First-principles data

We ran HSE06 on the Ca–Si complex (Ca_Y–Si_Y) in cubic yttrium sesquioxide (charge -1, spin 1/2, on the Y site with 6 O at a mean 2.28 Å and the Y site with 6 O at a mean 2.28 Å, about C1 symmetry, nucleus: Y with 6 O at 2.22 to 2.68 Å, 3.89 Å from the atom with the most spin) (remark: hardly checked against measurements for such a metal; this charge is never the stable one; the orbital term is left out, and may be large; the isotropic part lacks core polarization) and found that its A_iso(⁸⁹Y) is -62.7 MHz and its Y-89 axial HFCC b (A∥ = a_iso + 2b) is -5.03 MHz.